Computed values

Compound  Symmetry  System  Functional  Long-wavelength index of refraction (isotropic average)
LaYAl₂O₆  R32, rhombohedral  +2.4% [112̄0] uniaxial strain  PBEsol  2.124